First-principles data

We ran DD-PBE0 on H at an interstitial site in amorphous In-Ga-Sn oxide (In:Ga:Sn = 4:1:1 at. ratio) (N = 155 atoms, sample 5, E$_{F}$ − E$_{CBM}$ = 0, with respect to ½H$_{2}$) (remark: a learned potential made the glass; not checked against measurements; includes a lasting rearrangement of the glass) and found that its formation energy of a hydroxyl with two nearby trapped electrons at the most stable site in charge state -1 is 0.35 eV.

We ran HISS on interstitial H in amorphous In-Mg oxide (In:Mg = 5:1) (mean over samples, Fermi level at the conduction band minimum, against ½H2) (remark: a learned potential made the glass; not checked against measurements) and found that its formation energy at the most stable site in charge state +1 is -1.19 eV and its E$_{form}$ at the most stable site (q = -1, hydride only for q = -1) is 0.70 eV.

We ran r2SCAN meta-GGA on H at an interstitial site in amorphous In-Sn-Zn oxide (In:Sn:Zn = 4:1:1 at. ratio) (N = 150 atoms, sample 4, E$_{F}$ − E$_{CBM}$ = 0, with respect to ½H$_{2}$) (remark: a learned potential made the glass; not checked against measurements; the trap may ionise in a larger cell; includes a lasting rearrangement of the glass) and found that its formation energy of a hydroxyl with two nearby trapped electrons at the most stable site in charge state -1 is 0.71 eV.

When interstitial H in amorphous In-W oxide (In:W = 14:1) (156-atom sample no. 2, Fermi level at the conduction band minimum, against ½H2) is calculated with HSE06 hybrid DFT (remark: a learned potential made the glass; not checked against measurements; includes a lasting rearrangement of the glass), the formation energy of a hydroxyl with two nearby trapped electrons at the most stable site in charge state -1 is 0.14 eV.

When H at an interstitial site in amorphous In-Ga-Mg oxide (In:Ga:Mg = 1:1:1 at. ratio) (N = 154 atoms, sample 2, E$_{F}$ − E$_{CBM}$ = 0, with respect to ½H$_{2}$) is calculated with DD-PBE0 (remark: a learned potential made the glass; not checked against measurements), the formation energy at the most stable site in charge state +1 is -0.02 eV and the E$_{form}$ at the most stable site (q = -1, hydride only for q = -1) is 0.01 eV.

When H at an interstitial site in amorphous In-Hf-Zn oxide (In:Hf:Zn = 3:1:2 at. ratio) (N = 145 atoms, sample 3, E$_{F}$ − E$_{CBM}$ = 0, with respect to ½H$_{2}$) is calculated with HISS (remark: a learned potential made the glass; not checked against measurements), the formation energy at the most stable site in charge state +1 is -0.65 eV and the E$_{form}$ at the most stable site (q = -1, hydride only for q = -1) is 0.02 eV.

When interstitial H in amorphous In-Ge oxide (In:Ge = 5:1) (155-atom sample no. 1, Fermi level at the conduction band minimum, against ½H2) is calculated with r2SCAN meta-GGA (remark: a learned potential made the glass; not checked against measurements), the formation energy at the most stable site in charge state +1 is -1.20 eV and the E$_{form}$ at the most stable site (q = -1, hydride only for q = -1) is 1.42 eV.

When H at an interstitial site in amorphous In-Sn oxide (In:Sn = 5:1 at. ratio) (N = 155 atoms, sample 2, E$_{F}$ − E$_{CBM}$ = 0, with respect to ½H$_{2}$) is calculated with DD-PBE0 (remark: a learned potential made the glass; not checked against measurements; includes a lasting rearrangement of the glass), the formation energy of a hydroxyl with two nearby trapped electrons at the most stable site in charge state -1 is -0.03 eV.

When H at an interstitial site in amorphous In-Ti oxide (In:Ti = 5:1 at. ratio) (N = 155 atoms, sample 3, E$_{F}$ − E$_{CBM}$ = 0, with respect to ½H$_{2}$) is calculated with HSE06 (relaxed in HSE06) (remark: a learned potential made the glass; not checked against measurements), the formation energy at the most stable site in charge state +1 is -1.03 eV, the E$_{form}$ at the most stable site (q = -1, hydride only for q = -1) is 0.75 eV and the formation energy of a hydroxyl with two nearby trapped electrons at the most stable site in charge state -1 is -0.08 eV.